First-principles data

Within r2SCAN+rVV10, the reaction N-H* + WF6 → N-WF5* + HF at a full inhibitor layer of acetic acid (bound by AcOH + NH2* → C2H3O2* + NH3; 4.3 per nm²), less one molecule per cell, on a-Si3N4 with an areal density of 4.3 per nm² for NH2 and 4.3 per nm² for NH (1.16 nm² periodic slab model) (remark: not checked against measurements; its edge-sharing tetrahedra may be unusually reactive; one patch of a glass that a learned potential made; the slab has a lower form) is found to have a transition-state energy relative to the separated reactants of 0.40 eV, a ΔE‡ (from the adsorbed state) of 1.24 eV, a TS energy on the inhibited surface relative to that on the uninhibited surface, each at its best site of 0.84 eV, a ΔE, separated reactants → adsorbed products of -0.88 eV and an E(separated products) − E(separated reactants) of -0.17 eV.

Within RPBE on r2SCAN+rVV10 geometries, lone cobalt atom on a free-standing one-layer 1H-MoSe2 membrane with a small pore of two neighbouring missing Se columns (remark: the same calculation in r2SCAN+rVV10 missed its lab check) is found to have an adsorption energy at the most stable site, relative to the isolated atom (positive = bound) of 3.77 eV, an energy at the top of the pass-through barrier, relative to the atom far from the sheet of -2.22 eV, an energy at the most stable site relative to an adatom on the pristine sheet of -2.19 eV and an energy relative to an adatom on the pristine sheet at the transition state for passing through of -0.64 eV.